Computed values

r²SCAN gives an O atom (bonded to 2 In and 1 Ga; 2.85 Å from the defect) at an O vacancy holding two H (charge +2; as one H on metal and a hydroxyl; the missing O was bonded to 2 Ga and 1 Zn; nearest metals Ga at 1.8 Å, Ga at 1.9 Å, Zn at 2.5 Å, Zn at 3.9 Å and Ga at 3.9 Å) in glassy InGaZnO₄ (remark: not checked against measurements; a learned potential made the glass; without the cell's charged background, about 0.2 eV higher per unit of positive charge; with the core hole its sign may differ) an initial-state O 1s binding energy relative to the average for oxygen in the defect-free film of 0.13 eV and an initial-state O 1s core-level shift (CLS) from the same atom's binding energy in the pristine structure of 0.25 eV. r²SCAN gives an O atom (bonded to 3 In and 1 Zn; 3.77 Å from the defect) at an O vacancy holding two H (charge +2; as one H on metal and a hydroxyl; the missing O was bonded to 3 In; nearest metals In at 2.0 Å, In at 2.3 Å, In at 2.6 Å, In at 2.9 Å and In at 3.3 Å) in amorphous mixed oxide of indium, gallium and zinc in the atomic proportions 5:1:6 (remark: not checked against measurements; a learned potential made the glass; without the cell's charged background, about 0.2 eV higher per unit of positive charge; with the core hole its sign may differ) an initial-state O 1s binding energy relative to the average for oxygen in the defect-free film of 0.76 eV and an initial-state O 1s core-level shift (CLS) from the same atom's binding energy in the pristine structure of 0.02 eV. r²SCAN gives an O atom (bonded to 3 In and 1 Zn; 3.46 Å from the defect) at interstitial H (charge +1; as a hydroxyl; nearest metals Zn at 2.3 Å, In at 2.6 Å, In at 2.6 Å, Zn at 2.6 Å and In at 2.9 Å) in amorphous InZnO_x (In/Zn = 2/1) (remark: not checked against measurements; a learned potential made the glass; without the cell's charged background, about 0.2 eV higher per unit of positive charge; with the core hole its sign may differ) an initial-state O 1s binding energy relative to the average for oxygen in the defect-free film of 0.33 eV and an initial-state O 1s core-level shift (CLS) from the same atom's binding energy in the pristine structure of 0.05 eV. r²SCAN gives an O atom (bonded to 1 In and 2 Ga; 3.57 Å from the defect) at an O vacancy holding one H (charge +1; as H on metal; the missing O was bonded to 1 In, 1 Ga and 2 Zn; nearest metals In at 1.9 Å, Zn at 2.0 Å, Zn at 2.1 Å, Ga at 2.2 Å and Ga at 3.6 Å) in amorphous In-Ga-Zn oxide (In:Ga:Zn = 2:1:1) (remark: not checked against measurements; a learned potential made the glass; without the cell's charged background, about 0.2 eV higher per unit of positive charge; with the core hole its sign may differ) an initial-state O 1s binding energy relative to the average for oxygen in the defect-free film of -0.02 eV and an initial-state O 1s core-level shift (CLS) from the same atom's binding energy in the pristine structure of -0.11 eV. r²SCAN gives an O atom (bonded to 2 In and 1 Ga; to 2 In, 1 Ga and 1 Zn without the defect; 2.81 Å from the defect) at an O vacancy holding two H (charge +2; as one H on metal and a hydroxyl; the missing O was bonded to 2 In, 1 Ga and 1 Zn; nearest metals In at 1.6 Å, Ga at 2.4 Å, In at 2.5 Å, Zn at 2.8 Å and In at 3.7 Å) in amorphous mixed oxide of indium, gallium and zinc in the atomic proportions 4:1:1 (remark: not checked against measurements; a learned potential made the glass; without the cell's charged background, about 0.2 eV higher per unit of positive charge; with the core hole its sign may differ) an initial-state O 1s binding energy relative to the average for oxygen in the defect-free film of 0.23 eV and an initial-state O 1s core-level shift (CLS) from the same atom's binding energy in the pristine structure of -0.04 eV. r²SCAN gives an O atom (bonded to 2 In and 1 Ga; 3.06 Å from the defect) at an O vacancy holding one H (charge -1; as H on metal; the missing O was bonded to 1 In and 2 Ga; nearest metals In at 1.6 Å, Ga at 1.7 Å, Ga at 2.0 Å, Zn at 3.4 Å and In at 3.8 Å) in amorphous In-Ga-Zn oxide (In:Ga:Zn = 1:2:1) (remark: not checked against measurements; a learned potential made the glass; metals trap two of the electrons, and in HSE06 such forms are almost never as stable as charge +1; without the cell's charged background, about 0.2 eV higher per unit of positive charge; with the core hole its sign may differ) an initial-state O 1s binding energy relative to the average for oxygen in the defect-free film of -0.19 eV and an initial-state O 1s core-level shift (CLS) from the same atom's binding energy in the pristine structure of -0.06 eV. r²SCAN predicts that an O atom (bonded to 3 In; to 4 In without the defect; 1.68 Å from the defect) at interstitial H (charge +1; as a hydroxyl; nearest metals In at 2.5 Å, In at 2.6 Å, In at 2.7 Å, In at 2.9 Å and In at 3.0 Å) in amorphous InZnO_x (In/Zn = 5/1) (remark: not checked against measurements; a learned potential made the glass; without the cell's charged background, about 0.2 eV higher per unit of positive charge; with the core hole its sign may differ) has an initial-state O 1s binding energy relative to the average for oxygen in the defect-free film of 0.44 eV and an initial-state O 1s core-level shift (CLS) from the same atom's binding energy in the pristine structure of -0.06 eV. r²SCAN predicts that an O atom (bonded to 3 In; 3.24 Å from the defect) at interstitial H (charge -1; as H on metal; nearest metals In at 1.7 Å, Zn at 2.8 Å, In at 3.1 Å, Ga at 3.2 Å and Ga at 3.2 Å) in amorphous mixed oxide of indium, gallium and zinc in the atomic proportions 3:2:1 (remark: not checked against measurements; a learned potential made the glass; usually not the lowest form at this charge; without the cell's charged background, about 0.2 eV higher per unit of positive charge; with the core hole its sign may differ) has an initial-state O 1s binding energy relative to the average for oxygen in the defect-free film of -0.68 eV and an initial-state O 1s core-level shift (CLS) from the same atom's binding energy in the pristine structure of -0.39 eV.